DFT results

compound; system; functional; remark; ¹⁷O QCC (C_Q) [MHz]
amorphous In-Ga oxide (In:Ga = 2:1); "O atom (bonded to 2 In and 1 Ga; 2.76 Å from the defect) at an O vacancy holding one H (charge -1; as H on metal; the missing O was bonded to 1 In and 2 Ga; nearest metals In at 1.5 Å, Ga at 2.1 Å, Ga at 2.1 Å, In at 3.2 Å and Ga at 3.4 Å)"; HSE06 on r2SCAN geometries; "such values missed their lab check; a learned potential made the glass; the structure isn't a minimum in HSE06; it may ionize in a larger cell; metals trap two of the electrons, and in HSE06 such forms are almost never as stable as charge +1"; 5.43